Simulation summary

Calculations on Ca3Ni7Be2 [R-3m] with r2SCAN meta-GGA yield a net moment of 0.0 μB/atom.